Computed values

compound & symmetry & method & volume [Å3/atom] \\
\hline
TiZrSe2 & No. 187 & r2SCAN meta-GGA & 19 \\